When Cu4Ge2S2Te3Se (P1) is calculated with DFT (LDA) (remark: doubtful: it includes the strain energy of another functional's geometry), the mixing enthalpy with respect to Imm2 Cu$_{2}$GeSSe$_{2}$ and Imm2 Cu$_{2}$GeSTe$_{2}$ is 6.806 meV per atom.